Task: estimate the PET-OMat-S (machine-learned potential) result for Sr6TiMnSn2O14 in Amm2 (remark: doubtful: the cell and its end members may not have kept one structure).
Answer: ΔH_mix relative to Sr3MnSnO7 (I4mm) and Sr3TiSnO7 (I4mm) -3.555 meV atom⁻¹

Q: What does vdW-DF2 give for the (100) surface of Au3SnSb2 in I4/mmm (4.0 Å film) (remark: doubtful: it includes the strain energy of another functional's geometry)?
A: The surface formation energy is 0.35 J/m².

Task: estimate the DFT (PBEsol) result for Ta on the vanadium site in tetragonal VIr6Rh in #123 (1 of 4 replaced).
Answer: average DOS within approximately ±0.4 eV of the Fermi level 0.921 states/eV per atom

Task: estimate the DFT (PBEsol) result for monoclinic BaV2MoO8 in #12 (remark: doubtful).
Answer: maximum local spin moment 1.057 μ_B